Within DFT (LDA), B2AsSb [R3m] (+3% uniaxial strain along [0001], other dimensions held) is found to have an electron effective mass of 0.29 m_e.